Calculated properties

* orthorhombic Ga2CoLa (Cmcm): PET-OMat-S (machine-learned potential) formation enthalpy -0.49 eV/atom
* triclinic C12H12Br2Cl2AuN2 (P-1): r2SCAN+D3(BJ) formation enthalpy -0.13 eV/atom
* Sc3RhGaAl2SnGe (Ima2): DFT-PBEsol formation enthalpy -0.80 eV/atom
* tetragonal scandium dioxide (I41/amd): vdW-DF2 formation enthalpy -2.93 eV/atom